Simulation summary

Within r²SCAN-D4/SMD//B3LYP-D4, aqueous Ge-H hydrolysis of the SiGe model cluster Ge(GeH₃)₂(SiH₃)-H by H2O (direct reaction in pure water with 3 more waters included explicitly, no intermediate adduct) (remark: this method missed its lab check; ωB97M-V's barriers for Ge and SiGe are far above those from measured etch rates) is found to have a Gibbs free energy barrier at 25 °C (largest rise from the reactants or any preceding minimum) of 176.1 kJ/mol and a log₁₀(k_TST/s⁻¹) per bond (pure H₂O, 25 °C) of -18.1.
Within r2SCAN, La on Hf's site in a stack of orthorhombic Hf0.5Zr0.5O2 between W(001) electrodes (2.4 Å from the electrode's outer plane at interface 1, at a site bonded to 6 O, 7.5×10¹³ per cm²) (remark: one site in one model; includes another atom's leaving its site; not checked against measurements) is found to have an E_form at the electrode EF vs. dhcp La and hcp Hf of -0.72 eV.
P at the (112̄1)[11̄00] symmetric tilt grain boundary in hcp Ru (Ru-site substitution, solute areal density 1.19 nm⁻²) was studied in PBEsol + Landauer transport (remark: the same calculation in r2SCAN missed its lab check on pure metals' clean boundaries; may not be converged), where its increase in resistance-area product over the clean boundary equals 0.107 fΩ m², its RA equals 0.505 fΩ m², its ⟨R⟩, average electron reflection probability equals 44.1 % and its Landauer G/A equals 0.8727 ×10¹⁵ S/m².
the aqueous cleavage of the Si-N bond of Si(OSi(OH)3)(OH)2-NHSiH3 (a cluster model of nitride with silica on it) by HF2⁻ (3 added explicit waters, c(etchant) = 1 mol/L, along the associative path) was studied in LC-ωPBE-D3(BJ)/SMD//B3LYP-D4 (remark: this method missed its lab check; ωB97M-V's Si-N barriers are far below those from measured etch rates), where its Gibbs free energy barrier at 25 °C (largest rise from the reactants or any preceding minimum) equals 45.6 kJ/mol and its lg(k/s⁻¹) per bond from Eyring theory at 25 °C and c(etchant) = 1 mol/L equals 4.8.
An unsupported (111) film with a thickness of 0.62 nm, made of cubic copper (Fm3̄m) (thickness of 3 atomic planes) was studied in RPBE on rescaled r²SCAN geometries, where its N(EF) equals 0.355 states/(eV atom).
the reaction IrCp(CO)2(g) + 4 AlH(CH3)2(g) → IrAl(s) + AlCp(g) + 2 Al(CH3)3(g) + 2 CO(g) + H2(g) + 2 CH4(g) was studied in ωB97M(2) with measured sublimation enthalpies and rev-vdW-DF2's formation energy of the solid (remark: the same calculation in ωB97M-V missed its lab check), where its enthalpy change of the reaction at 298 K equals -2.50 eV.
A silicon-site vacancy (V_Si) in beta-silicon nitride (P6₃/m) (total spin moment of 2 μB in the 0 charge state and 1 μB in the -1 charge state) was studied in HISS + one-dimensional multiphonon theory with HSE06 coupling (remark: near or past the s-wave limit, so it only shows fast capture; such values missed their lab check badly, and real capture can be far faster), where its direct MPE hole capture cross section at room temperature (initial charge -1) equals 2.7e-14 cm².
the [CoI(H₂O)₅]⁺ cation in water (octahedral coordination, spin quartet) was studied in ωB97M-V/SMD//B3LYP-D4 with no outer waters, where its intrinsic atomic orbital partial charge on cobalt equals 1.37 e, its IAO partial charge on coordinated I equals -0.79 e, its ⟨q_IAO⟩ of the H₂O ligands equals 0.08 e, its partial charge on the most positive H atom from intrinsic atomic orbital analysis equals 0.435 e and its spin population at the Co center equals 2.79.
SiF₃N(CH₃)₂ adsorbed on the Si-terminated (112) surface of tetragonal MoSi₂ was studied in r²SCAN+rVV10//rev-vdW-DF2 (remark: the same calculation in rev-vdW-DF2 missed its lab check), where its adsorption energy (negative values indicate binding) equals -0.97 eV and its ΔE_form against gas-phase CH₄, NH₃, SiH₄, HF and H₂ equals -3.63 eV.
polar orthorhombic ZrO₂ with Te substituting for 3.12% of the cations (unstressed, one Zr₃₁TeO₆₄ special quasi-random structure, single-domain, long axis labelled 1, positive 3 along the polarization relative to the fluorite parent phase) was studied in r²SCAN+rVV10 (remark: not checked against measurements), where its elastic constant C11 equals 369 GPa, its elastic constant C22 equals 377 GPa, its elastic constant C33 equals 365 GPa, its elastic constant C23 equals 124 GPa, its elastic constant C13 equals 110 GPa and its elastic constant C12 equals 146 GPa.
Within HSE06 on r²SCAN geometries, an O atom (neighbours Ga at 1.87 Å (which has 3 O), In at 2.12 Å (4 O), In at 2.16 Å (4 O); 1.98 Å from the defect) at an O vacancy (charge +1; the missing O was bonded to 1 In, 1 Ga and 1 Zn; nearest metals Ga at 1.5 Å, Zn at 2.0 Å, In at 2.4 Å, Zn at 3.0 Å and In at 3.6 Å) in a-InGaZnO₄ (low density, 5.24 g/cc) (remark: a learned potential made the glass; this form is never the stable one in HSE06) is found to have a s-projected atomic spin population (PAW sphere) of 0.007 electrons and a p-orbital spin population in the atom's PAW sphere of 0.059 electrons.
Within LAK on r²SCAN geometries, an O atom (bonded to 3 In at 2.04 to 2.14 Å) in a-InGaZnO (In:Ga:Zn = 5:1:3) (melt-quench model no. 4, without defects) (remark: such values missed their lab check; a learned potential made the glass; the sign means little, as η is near 1) is found to have a ¹⁷O NMR quadrupolar coupling parameter C_Q of 3.89 MHz.
A hafnium-for-silicon substitution (Hf_Si) in 4H-silicon carbide (2a site, 4-fold coordinated by C, average neighbour distance 1.88 Å, at the chemical potentials giving the lowest formation energy, μ_Hf = -1.65 eV and μ_Si = -0.07 eV referenced to the elements) was studied in r²SCAN with HSE06 band edges (remark: the defect may not keep this charge in a larger cell; not checked against measurements), where its formation energy in the -1 charge state with the Fermi level at the valence band maximum equals 6.64 eV.
An O atom (bonded to 4 In; 3.27 Å from the defect) at an O vacancy holding two H (charge +2; as one H on metal and a hydroxyl; the missing O was bonded to 3 In and 1 Zn; nearest metals Zn at 1.9 Å, In at 2.1 Å, In at 2.2 Å, In at 2.4 Å and In at 3.6 Å) in a-InGaZnO (In:Ga:Zn = 4:1:1) was studied in r2SCAN (remark: such values missed their lab check; a learned potential made the glass), where its ¹⁷O NMR quadrupolar coupling parameter C_Q equals -3.00 MHz and its EFG asymmetry parameter η equals 0.80.
Within r²SCAN+rVV10, the reaction HBr(g) → Br(surface) + 1/2 H2(g) on Br/Pt(111) with 15.0 Br atoms nm⁻² adsorbed on the originally clean surface (cell area 0.80 nm²) (remark: this method missed its lab check; a rebuilt layer, which a real surface needn't reach; r2SCAN+rVV10's magnetism here may be an artefact) is found to have an average ΔE of reaction over the coverage range from zero to the present coverage of -0.55 eV.
Within r2SCAN, the 36 Ga atoms in amorphous indium gallium oxide with an atomic In:Ga ratio of 1:1 (melt-quench model no. 4, without defects) (remark: not checked against measurements; a learned potential made the glass) is found to have an average initial-state chemical shift in Ga 1s binding energy for the 27 sites that are 4-fold coordinated by oxygen, referenced to the mean over all gallium sites of 0.03 eV and an average initial-state chemical shift in Ga 1s binding energy for the 8 sites that are 5-fold coordinated by oxygen, referenced to the mean over all gallium sites of -0.11 eV.